Calculated properties

When the tetragonal TeO$_2$(101)/cubic RuSi(100) heterojunction is calculated with r2SCAN+rVV10 with HSE06 band edges, the valence band discontinuity ΔE$_v$ (positive if higher in TeO$_2$) is -1.27 eV and the conduction band discontinuity ΔE$_c$ (positive if higher in TeO$_2$) is 2.16 eV.
We ran r2SCAN+rVV10 with HSE06 band edges on the cubic BN(110)/SiO$_2$(110) [I$\bar{4}$2d] heterojunction and found that its valence band discontinuity ΔE$_v$ (positive if higher in BN) is 1.92 eV and its conduction band discontinuity ΔE$_c$ (positive if higher in BN) is -0.118 eV.
When the cubic BaSnO$_3$(100)/cubic RuTe$_2$(100) heterojunction is calculated with r2SCAN+rVV10 with HSE06 band edges, the valence band discontinuity ΔE$_v$ (positive if higher in BaSnO$_3$) is -1.17 eV and the conduction band discontinuity ΔE$_c$ (positive if higher in BaSnO$_3$) is 0.710 eV.
We ran r2SCAN+rVV10 with HSE06 band edges on Fm-3m BaO(100) on P-4m2 InGaP2(100) [zincblende (110)] and found that its valence band discontinuity ΔE$_v$ (positive if higher in BaO) is -1.16 eV and its conduction band discontinuity ΔE$_c$ (positive if higher in BaO) is 0.287 eV.
When the orthorhombic Sr$_2$Si(001)/monoclinic AsS$_2$(100) heterojunction is calculated with r2SCAN+rVV10 with HSE06 band edges, the valence band discontinuity ΔE$_v$ (positive if higher in Sr$_2$Si) is 1.07 eV and the conduction band discontinuity ΔE$_c$ (positive if higher in Sr$_2$Si) is -0.186 eV.
When the cubic ScNiSb(110)/tetragonal Pr$_2$O$_2$Te(103) heterojunction is calculated with r2SCAN+rVV10 with HSE06 band edges (remark: 4f levels left out), the valence band discontinuity ΔE$_v$ (positive if higher in ScNiSb) is 1.35 eV and the conduction band discontinuity ΔE$_c$ (positive if higher in ScNiSb) is -0.537 eV.
We ran r2SCAN+rVV10 with HSE06 band edges on the cubic MgRh$_2$O$_4$(110)/hexagonal SrAs(10$\bar{1}$0) heterojunction and found that its valence band discontinuity ΔE$_v$ (positive if higher in MgRh$_2$O$_4$) is -1.17 eV and its conduction band discontinuity ΔE$_c$ (positive if higher in MgRh$_2$O$_4$) is 1.38 eV.
When the orthorhombic Sr$_2$GeSe$_4$(010)/cubic InP(110) heterojunction is calculated with r2SCAN+rVV10 with HSE06 band edges, the valence band discontinuity ΔE$_v$ (positive if higher in Sr$_2$GeSe$_4$) is -0.886 eV and the conduction band discontinuity ΔE$_c$ (positive if higher in Sr$_2$GeSe$_4$) is 0.365 eV.
When the cubic MgRh$_2$O$_4$(100)/cubic MgS(100) heterojunction is calculated with r2SCAN+rVV10 with HSE06 band edges, the valence band discontinuity ΔE$_v$ (positive if higher in MgRh$_2$O$_4$) is 0.161 eV and the conduction band discontinuity ΔE$_c$ (positive if higher in MgRh$_2$O$_4$) is -0.556 eV.
We ran r2SCAN+rVV10 with HSE06 band edges on F-43m SiC(110) on I-42d CdSiAs2(101) and found that its valence band discontinuity ΔE$_v$ (positive if higher in SiC) is -1.06 eV and its conduction band discontinuity ΔE$_c$ (positive if higher in SiC) is -0.295 eV.
We ran r2SCAN+rVV10 with HSE06 band edges on the orthorhombic Na$_2$PtO$_2$(001)/rhombohedral RbPrSe$_2$(0001) heterojunction, fit 3 (remark: 4f levels left out) and found that its valence band discontinuity ΔE$_v$ (positive if higher in Na$_2$PtO$_2$) is 0.501 eV and its conduction band discontinuity ΔE$_c$ (positive if higher in Na$_2$PtO$_2$) is 1.17 eV.
We ran r2SCAN+rVV10 with HSE06 band edges on the cubic BaS(100)/cubic Si(100) heterojunction, fit 3 and found that its valence band discontinuity ΔE$_v$ (positive if higher in BaS) is -1.17 eV and its conduction band discontinuity ΔE$_c$ (positive if higher in BaS) is 0.779 eV.
When the trigonal HfS$_2$(0001)/orthorhombic InS(101) heterojunction is calculated with r2SCAN+rVV10 with HSE06 band edges, the valence band discontinuity ΔE$_v$ (positive if higher in HfS$_2$) is -0.976 eV and the conduction band discontinuity ΔE$_c$ (positive if higher in HfS$_2$) is -1.02 eV.
When the tetragonal AgAlS$_2$(110)/monoclinic AlNbO$_4$(110) heterojunction is calculated with r2SCAN+rVV10 with HSE06 band edges, the valence band discontinuity ΔE$_v$ (positive if higher in AgAlS$_2$) is 2.41 eV and the conduction band discontinuity ΔE$_c$ (positive if higher in AgAlS$_2$) is 0.481 eV.
When hexagonal BN(0001) on Cs2PtCl6(111) is calculated with r2SCAN+rVV10 with HSE06 band edges, the valence band discontinuity ΔE$_v$ (positive if higher in BN) is 1.28 eV and the conduction band discontinuity ΔE$_c$ (positive if higher in BN) is 3.64 eV.
When the cubic Cs$_2$GeF$_6$(110)/monoclinic As$_2$Se$_3$(010) heterojunction is calculated with r2SCAN+rVV10 with HSE06 band edges, the valence band discontinuity ΔE$_v$ (positive if higher in Cs$_2$GeF$_6$) is -4.56 eV and the conduction band discontinuity ΔE$_c$ (positive if higher in Cs$_2$GeF$_6$) is 2.26 eV.
When P42/mnm CoF2(100) on Pnma CaSnO3(001) is calculated with r2SCAN+rVV10 with HSE06 band edges, the valence band discontinuity ΔE$_v$ (positive if higher in CoF$_2$) is 1.18 eV and the conduction band discontinuity ΔE$_c$ (positive if higher in CoF$_2$) is 1.94 eV.
We ran r2SCAN+rVV10 with HSE06 band edges on Fdd2 Sr3P4(100) on Fddd Ag2SeO4(011) and found that its valence band discontinuity ΔE$_v$ (positive if higher in Sr$_3$P$_4$) is 1.54 eV and its conduction band discontinuity ΔE$_c$ (positive if higher in Sr$_3$P$_4$) is 1.00 eV.
We ran r2SCAN+rVV10 with HSE06 band edges on the orthorhombic MgTi$_2$O$_5$(001)/monoclinic Al$_2$Ge$_2$O$_7$(100) heterojunction and found that its valence band discontinuity ΔE$_v$ (positive if higher in MgTi$_2$O$_5$) is -0.181 eV and its conduction band discontinuity ΔE$_c$ (positive if higher in MgTi$_2$O$_5$) is -1.39 eV.
When Pm-3m BaZrO3(110) on F-43m GaSb(110) is calculated with r2SCAN+rVV10 with HSE06 band edges, the valence band discontinuity ΔE$_v$ (positive if higher in BaZrO$_3$) is -4.21 eV and the conduction band discontinuity ΔE$_c$ (positive if higher in BaZrO$_3$) is -0.144 eV.
When the hexagonal BN(0001)/rhombohedral MoS$_2$(0001) heterojunction is calculated with r2SCAN+rVV10 with HSE06 band edges, the valence band discontinuity ΔE$_v$ (positive if higher in BN) is -0.557 eV and the conduction band discontinuity ΔE$_c$ (positive if higher in BN) is 3.55 eV.
We ran r2SCAN+rVV10 with HSE06 band edges on the hexagonal InGaO$_3$(11$\bar{2}$0)/monoclinic Al$_2$O$_3$(100) heterojunction and found that its valence band discontinuity ΔE$_v$ (positive if higher in InGaO$_3$) is -0.264 eV and its conduction band discontinuity ΔE$_c$ (positive if higher in InGaO$_3$) is -3.60 eV.
When the cubic GeTe(100)/cubic SrTiO$_3$(100) heterojunction is calculated with r2SCAN+rVV10 with HSE06 band edges, the valence band discontinuity ΔE$_v$ (positive if higher in GeTe) is 2.30 eV and the conduction band discontinuity ΔE$_c$ (positive if higher in GeTe) is -0.756 eV.
We ran r2SCAN+rVV10 with HSE06 band edges on C2/c BiVO4(010) on P-31m SrSb2O6(10-12) and found that its valence band discontinuity ΔE$_v$ (positive if higher in BiVO$_4$) is 0.863 eV and its conduction band discontinuity ΔE$_c$ (positive if higher in BiVO$_4$) is -0.853 eV.